Simulation summary

At the HSE06 level, the (11-20) surface of barium fluorosilicate (BaSiF6) (R-3m, no. 166) (14.4 Å thick layer) shows a mean nearest-neighbour distance of 1.830 angstrom, a film thickness t from the outermost nuclear positions of 13.26 angstrom and a closest atom–atom distance of 1.661 angstrom.
According to r2SCAN, the (100) surface of Mg2Pd2In3 (C2/m) (4.6 Å film) has a mean nearest-neighbour distance of 2.602 angstrom, a film thickness t from the outermost nuclear positions of 2.937 angstrom and a closest atom–atom distance of 2.532 angstrom.
According to r2SCAN, a (100)-oriented YZrAs surface (I4/mmm, no. 139) (4.0 Å thick layer) has a mean nearest-neighbour distance of 2.842 angstrom, a film thickness t from the outermost nuclear positions of 2.722 angstrom and a closest atom–atom distance of 2.832 angstrom.
At the PBEsol level, the (10-10) surface of Fe2Co3Ge (P-3m1) (13.8 Å film) shows a mean nearest-neighbour distance of 2.360 angstrom, a film thickness t from the outermost nuclear positions of 12.37 angstrom and a closest atom–atom distance of 2.216 angstrom.
According to r2SCAN, a (010)-oriented Nb3Pd surface (Cmmm, no. 65) (6.6 Å thick layer) has a mean nearest-neighbour distance of 2.760 angstrom, a film thickness t from the outermost nuclear positions of 4.467 angstrom and a closest atom–atom distance of 2.719 angstrom.
According to r2SCAN, a (110)-oriented Ti2GaGe3 surface (Amm2, no. 38) (7.7 Å thick layer) has a mean nearest-neighbour distance of 2.569 angstrom, a film thickness t from the outermost nuclear positions of 6.811 angstrom and a closest atom–atom distance of 2.477 angstrom.
At the r2SCAN level, a (110)-oriented Sc3ZnAl2 surface (P4/mmm, no. 123) (4.6 Å thick layer) shows a mean nearest-neighbour distance of 2.855 angstrom, a film thickness t from the outermost nuclear positions of 3.227 angstrom and a closest atom–atom distance of 2.809 angstrom.
At the r2SCAN level, a (001)-oriented Ti2As surface (Pnma, no. 62) (4.1 Å thick layer) shows a mean nearest-neighbour distance of 2.566 angstrom, a film thickness t from the outermost nuclear positions of 2.375 angstrom and a closest atom–atom distance of 2.560 angstrom.
At the PBEsol level, a (110) film of Y2RuCo (about 7 Å thick, with Pt for the outermost Co) shows a mean nearest-neighbour distance of 2.836 angstrom, a thickness d from the bottommost to the topmost atom of 4.885 angstrom and a distance from a substituent to the closest unsubstituted atom of the slab of 2.844 angstrom.
According to HSE06, a (010)-oriented Ag2SnSe3 surface (Cmc21, no. 36) (11.0 Å thick layer) has a mean nearest-neighbour distance of 2.543 angstrom, a film thickness t from the outermost nuclear positions of 9.205 angstrom and a closest atom–atom distance of 2.434 angstrom.
According to r2SCAN, the (100) surface of GaSb (I-4m2) (5.5 Å film) has a mean nearest-neighbour distance of 2.899 angstrom, a film thickness t from the outermost nuclear positions of 3.424 angstrom and a closest atom–atom distance of 2.899 angstrom.
At the r2SCAN level, a (110)-oriented monoclinic V6C5 surface (C2/m, no. 12) (4.2 Å thick layer) shows a mean nearest-neighbour distance of 1.913 angstrom, a film thickness t from the outermost nuclear positions of 3.199 angstrom and a closest atom–atom distance of 1.868 angstrom.
According to HSE06+D3, an atomically thin sheet of aluminium chloride (AlCl3) (R-3, no. 148) (layer count 3) has a mean nearest-neighbour distance of 2.319 angstrom, a thickness d from the bottommost to the topmost atom of 14.70 angstrom and an avg. interlayer spacing of 6.027 angstrom.
At the HSE06 level, the (100) surface of Mg3SSe2 (Immm) (3.8 Å film) shows a mean nearest-neighbour distance of 2.419 angstrom, a film thickness t from the outermost nuclear positions of 2.804 angstrom and a closest atom–atom distance of 2.348 angstrom.
At the HSE06 level, a (110)-oriented Fr2Se surface (Fm-3m, no. 225) (8.9 Å thick layer) shows a mean nearest-neighbour distance of 3.649 angstrom, a film thickness t from the outermost nuclear positions of 6.118 angstrom and a closest atom–atom distance of 3.617 angstrom.
At the r2SCAN level, a (101)-oriented ordered CoIn0.2Al0.8 surface (P4/mmm, no. 123) (11.1 Å thick layer) (remark: doubtful) shows a mean nearest-neighbour distance of 2.442 angstrom, a film thickness t from the outermost nuclear positions of 10.62 angstrom and a closest atom–atom distance of 2.352 angstrom.